First-principles data

r2SCAN predicts that Au₄Cu₂Zn₃ (010) (C2/m, monoclinic) (5.7 Å thick) (remark: doubtful) has an electronic DOS in a window of about ±0.2 eV centered on the Fermi energy of 0.357 states/eV per atom. PBEsol predicts that Rb2NiBr4Cl2 (I4/mmm) has an electronic DOS in a window of about ±0.2 eV centered on the Fermi energy of 0.208 states/eV per atom, a VRH shear modulus G of 6.89 GPa, an E_Hill of 17.79 GPa, an elastic stiffness constant C11 of 25.91 GPa, an elastic stiffness constant C12 of 4.99 GPa and an elastic stiffness constant C13 of 10.78 GPa. HSE06 predicts that Ta₄Nb₃ (0001) (R-3m, rhombohedral) (13.2 Å thick) has an electronic DOS in a window of about ±0.2 eV centered on the Fermi energy of 0.945 states/eV per atom. HSE06 gives PdTl₂ (101) (I4/mcm, tetragonal) (10.9 Å thick) (remark: doubtful) an electronic DOS in a window of about ±0.2 eV centered on the Fermi energy of 0.392 states/eV per atom. LDA predicts that Nb2WS4Se2 (Cm) has an electronic DOS in a window of about ±0.2 eV centered on the Fermi energy of 0.651 states/eV per atom. r2SCAN predicts that CuAl₄ (R-3m, rhombohedral) has an electronic DOS in a window of about ±0.2 eV centered on the Fermi energy of 0.359 states/eV per atom. HSE06 gives TiNb (110) (P4/mmm, tetragonal) (14.5 Å thick) an electronic DOS in a window of about ±0.2 eV centered on the Fermi energy of 1.095 states/eV per atom. r2SCAN predicts that HfTi₂CrC₄ (C2/m, monoclinic) has an electronic DOS in a window of about ±0.2 eV centered on the Fermi energy of 0.279 states/eV per atom, a spin polarization near the Fermi level of 53.50 % and a largest local magnetic moment (spin contribution) of 1.986 μB. PBEsol gives NiAgCu₄ (P-3m1, trigonal) an electronic DOS in a window of about ±0.2 eV centered on the Fermi energy of 0.462 states/eV per atom, a spin polarization near the Fermi level of -11.86 % and a largest local magnetic moment (spin contribution) of 0.225 μB. TM predicts that TiPt (001) (Pnma, orthorhombic) (10.9 Å thick) has an electronic DOS in a window of about ±0.2 eV centered on the Fermi energy of 0.860 states/eV per atom. HSE06 predicts that the (0001) surface of Fe2Al (P-3m1) (12.7 Å film) has an electronic DOS in a window of about ±0.2 eV centered on the Fermi energy of 0.282 states/eV per atom, a spin polarization near the Fermi level of -8.51 % and a largest local magnetic moment (spin contribution) of 2.944 μB. TASK gives AgZnGa (I4mm) an electronic DOS in a window of about ±0.2 eV centered on the Fermi energy of 0.198 states/eV per atom and a ⟨v_F⟩ of 14.15 10⁵ m/s. r2SCAN gives YTaN₂ (11-20) (P6₃/mmc, hexagonal) (7.9 Å thick) an electronic DOS in a window of about ±0.2 eV centered on the Fermi energy of 0.265 states/eV per atom. r²SCAN+SOC predicts that TaSnSe₂ (P-6m2, hexagonal) has an electronic DOS in a window of about ±0.2 eV centered on the Fermi energy of 0.377 states/eV per atom and a ⟨v_F⟩ of 5.060 10⁵ m/s. r²SCAN+D3(BJ)-ATM predicts that TiV₅ (100) (Cmmm, orthorhombic) (10.8 Å thick) has an electronic DOS in a window of about ±0.2 eV centered on the Fermi energy of 1.537 states/eV per atom. HSE06 predicts that YScIrZn (110) (F-43m, cubic) (4.7 Å thick) has an electronic DOS in a window of about ±0.2 eV centered on the Fermi energy of 0.802 states/eV per atom. WC gives Pt₅Cu (010) (Cmmm, orthorhombic) (17.4 Å thick) an electronic DOS in a window of about ±0.2 eV centered on the Fermi energy of 1.136 states/eV per atom. r²SCAN+SOC predicts that VW₂Si₆ (001) (C222, orthorhombic) (12.9 Å thick) has an electronic DOS in a window of about ±0.2 eV centered on the Fermi energy of 0.411 states/eV per atom. r2SCAN predicts that Zr₂Sn (100) (Pnma, orthorhombic) (8.9 Å thick) has an electronic DOS in a window of about ±0.2 eV centered on the Fermi energy of 1.143 states/eV per atom. vdW-DF3-opt2 predicts that TiNbGe (100) (P4/nmm, tetragonal) (10.8 Å thick) has an electronic DOS in a window of about ±0.2 eV centered on the Fermi energy of 0.866 states/eV per atom. PBEsol predicts that NiCu₂Si (100) (I-4m2, tetragonal) (9.0 Å thick) has an electronic DOS in a window of about ±0.2 eV centered on the Fermi energy of 0.451 states/eV per atom. PBEsol gives Ta2VSi2 (P4/mbm) an electronic DOS in a window of about ±0.2 eV centered on the Fermi energy of 0.723 states/eV per atom. r2SCAN gives RuRh₂Pt₆ (100) (C2/m, monoclinic) (8.2 Å thick) an electronic DOS in a window of about ±0.2 eV centered on the Fermi energy of 1.758 states/eV per atom. MGGAC gives Ti₂TaGe (110) (P4/mmm, tetragonal) (9.4 Å thick) an electronic DOS in a window of about ±0.2 eV centered on the Fermi energy of 0.856 states/eV per atom.